According to rev-vdW-DF2//r2SCAN+rVV10, O2 adsorbed on α-cristobalite SiO2(101) with 4.9 Si-H per nm² (coverage 0.61 per nm², reacted: O2H (with H from the surface, on Si)) (remark: not checked against measurements; other products may be lower) has a reactive adsorption energy relative to the gas-phase molecule (negative = exothermic) of -2.30 eV.

At the vdW-DF2 level, B2H6 adsorbed on bare θ-TaN(0001), ending in Ta (coverage 1.12 per nm², reacted: split into BH (on Ta), 3 × H (on Ta) and BH2 (on Ta), 5 B-H bonds opened) (remark: the same calculation in r2SCAN+rVV10 missed its lab check; the surface is metastable, as it has a lower form) shows a reactive adsorption energy relative to the gas-phase molecule (negative = exothermic) of -4.66 eV.

According to vdW-DF2, (benzene)(1,3-cyclohexadiene)ruthenium adsorbed on Ru(0001), with a quarter layer of O in hcp hollows (2×2) (coverage 0.99 per nm², reacted: split into RuC6H8 (on O and Ru) and C6H6 (unbound), 6 Ru-C bonds opened) (remark: not checked against measurements; other products may be lower) has a reactive adsorption energy relative to the gas-phase molecule (negative = exothermic) of -2.18 eV.

At the rev-vdW-DF2//r2SCAN+rVV10 level, HNMe2 adsorbed on hydroxylated α-Al2O3(0001), with 5.1 terminal OH and 5.1 bridging OH per nm² (coverage 0.73 per nm², reacted: C2H8N (with H from the surface, unbound)) (remark: not checked against measurements; other products may be lower) shows a reactive adsorption energy relative to the gas-phase molecule (negative = exothermic) of -1.90 eV.

At the ωB97M-V//r2SCAN+rVV10 level, O3 on clean InAs(110) (coverage 0.64 per nm², reacted: split into O2 (on As and In) and O (on As and In), 1 O-O bond opened) (remark: the same calculation in r2SCAN+rVV10 missed its lab check; other products may be lower) shows a reactive adsorption energy relative to the gas-phase molecule (negative = exothermic) of -4.86 eV.

According to vdW-DF2, NF3 on clean Ta(110) (coverage 0.81 per nm², reacted: split into N (on Ta) and 3 × F (on Ta), 3 F-N bonds opened) (remark: the same calculation in r2SCAN+rVV10 missed its lab check; other products may be lower) has a reactive adsorption energy relative to the gas-phase molecule (negative = exothermic) of -15.23 eV.

According to RPBE-D3//r2SCAN+rVV10, H2O2 on clean GaN(10-10) (coverage 1.01 per nm², reacted: split into O2H (on Ga) and H (on N), 1 O-H bond opened) (remark: not checked against measurements; other products may be lower) has a reactive adsorption energy relative to the gas-phase molecule (negative = exothermic) of -2.54 eV.

According to HSE06-D3//r2SCAN+rVV10, adsorbed MoCl5 on hydroxylated bixbyite-type In2O3(111), 3.4 bridging OH/nm² (coverage 0.56 per nm², reacted: split into MoOCl4 (with O from the surface, on In and O) and Cl (on In), 1 Mo-Cl bond opened) (remark: not checked against measurements; other products may be lower) has a reactive adsorption energy relative to the gas-phase molecule (negative = exothermic) of -4.63 eV.

At the rev-vdW-DF2//r2SCAN+rVV10 level, HBr/fluorinated hexagonal La2O3(0001), 15.0 nm⁻² F (coverage 0.83 per nm², reacted: split into Br (on La) and H (on F), 1 Br-H bond opened) (remark: not checked against measurements; one of several forms of this termination; the surface is metastable, as it has a lower form; other products may be lower) shows a reactive adsorption energy relative to the gas-phase molecule (negative = exothermic) of -0.41 eV.

According to ωB97M-V//r2SCAN+rVV10, NF3 on clean GaAs(110) (coverage 0.74 per nm², reacted: split into NF (on As and Ga) and 2 × F (on Ga), 2 F-N bonds opened) (remark: the same calculation in r2SCAN+rVV10 missed its lab check; other products may be lower) has a reactive adsorption energy relative to the gas-phase molecule (negative = exothermic) of -3.81 eV.

At the r2SCAN+rVV10 level, hexafluoroacetylacetone (enol) adsorbed on Si(100)-(2×1), with one NH2 and one H on each dimer, and every NH2 on the same side of the row (coverage 0.85 per nm², reacted: 1 of its O on 1 Si, 1 of its C on 1 Si, inserted into a surface bond, and in the surface 1 Si-Si bond opened) (remark: not checked against measurements; other products may be lower) shows a reactive adsorption energy relative to the gas-phase molecule (negative = exothermic) of -1.66 eV.

At the ωB97M-V//r2SCAN+rVV10 level, iPrOH adsorbed on bare β-Si3N4(0001) (coverage 0.67 per nm², reacted: split into C3H7O (on Si) and H (on N), 1 O-H bond opened) (remark: not checked against measurements; the surface is metastable, as it has a lower form; other products may be lower) shows a reactive adsorption energy relative to the gas-phase molecule (negative = exothermic) of -4.08 eV.

At the rev-vdW-DF2//r2SCAN+rVV10 level, acetic acid adsorbed on AlN(10-10), with one NH2 on each top Al and one H on each top N (coverage 1.08 per nm², reacted: split into C2H3O2 (unbound) and H (on N), 1 O-H bond opened) (remark: not checked against measurements; other products may be lower) shows a reactive adsorption energy relative to the gas-phase molecule (negative = exothermic) of -1.13 eV.

At the HSE06-D3//r2SCAN+rVV10 level, CoCp(CO)2 adsorbed on Ge(100)-(2×1), with one OH and one H on each dimer, and every OH on the same side of the row (coverage 0.78 per nm², reacted: CoC7H6O3 (with OH from the surface, on Ge)) (remark: not checked against measurements; other products may be lower) shows a reactive adsorption energy relative to the gas-phase molecule (negative = exothermic) of -1.04 eV.

At the rev-vdW-DF2//r2SCAN+rVV10 level, ZrCp(NMe2)3 adsorbed on hydroxylated rutile SnO2(110), with 4.7 terminal OH and 4.7 bridging OH per nm² (coverage 0.78 per nm², reacted: ZrC11H24N3 (with H from the surface, on O)) (remark: not checked against measurements; depends on the slab's thickness; other products may be lower) shows a reactive adsorption energy relative to the gas-phase molecule (negative = exothermic) of -1.34 eV.

At the r2SCAN+rVV10 level, OH adsorbed on bare TiC(100) (coverage 0.82 per nm², reacted: split into O (on C and Ti) and H (on C), 1 O-H bond opened) (remark: this method missed its lab check; other products may be lower) shows a reactive adsorption energy relative to the gas-phase molecule (negative = exothermic) of -3.56 eV.

According to ωB97M-V//r2SCAN+rVV10, RuCp2 adsorbed on bare diamond(100), with symmetric dimers (2×1) (coverage 0.99 per nm², reacted: split into RuC10H8 (on C) and 2 × H (on C), 2 C-H bonds opened) (remark: the same calculation in r2SCAN+rVV10 missed its lab check; other products may be lower) has a reactive adsorption energy relative to the gas-phase molecule (negative = exothermic) of -7.17 eV.

According to RPBE-D3//r2SCAN+rVV10, SiHMe3 adsorbed on fluorinated anatase TiO2(101), with 5.2 terminal F and 5.2 bridging F per nm² (coverage 0.86 per nm², reacted: split into SiC2H6 (on F) and CH4 (unbound), 1 Si-H and 1 Si-C bonds opened and 1 C-H bond formed) (remark: not checked against measurements; electrons probably enter the slab's conduction band, so it's sensitive to the cell and method; other products may be lower) has a reactive adsorption energy relative to the gas-phase molecule (negative = exothermic) of -1.72 eV.

At the HSE06-D3//r2SCAN+rVV10 level, HBr adsorbed on a bare amorphous HfO2 slab (coverage 0.84 per nm², reacted: split into Br (on Hf) and H (on O), 1 Br-H bond opened) (remark: not checked against measurements; one small patch, and a learned potential made the glass; other products may be lower) shows a reactive adsorption energy relative to the gas-phase molecule (negative = exothermic) of -2.88 eV.

At the r2SCAN+rVV10 level, OH adsorbed on amorphous Ta2O5 with 4.7 OH per nm² (coverage 0.79 per nm², reacted: OH2 (with H from the surface, unbound)) (remark: not checked against measurements; one small patch, and a learned potential made the glass; the surface is metastable, as it has a lower form; other products may be lower) shows a reactive adsorption energy relative to the gas-phase molecule (negative = exothermic) of -1.31 eV.

According to RPBE-D3//r2SCAN+rVV10, ZnEt2 adsorbed on bare 4H-SiC(11-20) (coverage 0.93 per nm², reacted: split into ZnC2H5 (on C and Si) and C2H5 (on Si), 1 Zn-C bond opened) (remark: the same calculation in r2SCAN+rVV10 missed its lab check; other products may be lower) has a reactive adsorption energy relative to the gas-phase molecule (negative = exothermic) of -2.94 eV.

According to rev-vdW-DF2//r2SCAN+rVV10, HBr on zinc-blende ZnS(110) with one H2S per top Zn, two thirds molecular and one third as SH + H (coverage 0.82 per nm², reacted: split into Br (on Zn) and H (on S), 1 Br-H bond opened) (remark: not checked against measurements; other products may be lower) has a reactive adsorption energy relative to the gas-phase molecule (negative = exothermic) of -0.64 eV.

According to vdW-DF2, CoCp(CO)2 adsorbed on W(110), with half a layer of O in threefold hollows (2×1) (coverage 0.88 per nm², reacted: split into CoC6H5O (on W) and CO (on W), 1 Co-C bond opened) (remark: not checked against measurements; other products may be lower) has a reactive adsorption energy relative to the gas-phase molecule (negative = exothermic) of -0.44 eV.

According to r2SCAN+rVV10, O2 on clean GaP(110) (coverage 0.80 per nm², reacted: split into 2 × O (on Ga and P), 1 O-O bond opened) (remark: this method missed its lab check; other products may be lower) has a reactive adsorption energy relative to the gas-phase molecule (negative = exothermic) of -4.86 eV.

According to r2SCAN+rVV10, ZnEt2 adsorbed on bare WC(0001), ending in W (coverage 1.14 per nm², reacted: split into ZnC2H5 (on W) and C2H5 (on W), 1 Zn-C bond opened) (remark: this method missed its lab check; other products may be lower) has a reactive adsorption energy relative to the gas-phase molecule (negative = exothermic) of -3.38 eV.

At the RPBE-D3//r2SCAN+rVV10 level, acetylacetone (enol) adsorbed on bare tetragonal SrTiO3(001), TiO2-ended (coverage 0.83 per nm², reacted: split into C5H7O2 (on Ti) and H (on O), 1 O-H bond opened) (remark: the real surface's reconstruction is left out; other products may be lower) shows a reactive adsorption energy relative to the gas-phase molecule (negative = exothermic) of -2.07 eV.

At the rev-vdW-DF2 level, acetic acid adsorbed on bare tetragonal W2N(001), of the β-Mo2N type (coverage 0.68 per nm², reacted: split into C2H3O (on W) and OH (on W), 1 C-O bond opened) (remark: the same calculation in r2SCAN+rVV10 missed its lab check; the surface is metastable, as it has a lower form; other products may be lower) shows a reactive adsorption energy relative to the gas-phase molecule (negative = exothermic) of -2.63 eV.

According to rev-vdW-DF2//r2SCAN+rVV10, SiH2Cl2(ads) on bare monoclinic-phase ZrO2(001) (coverage 0.93 per nm², reacted: split into SiH2 (on O and Zr) and 2 × Cl (on Zr), 2 Si-Cl bonds opened) (remark: not checked against measurements; the surface is metastable, as it has a lower form; other products may be lower) has a reactive adsorption energy relative to the gas-phase molecule (negative = exothermic) of -3.15 eV.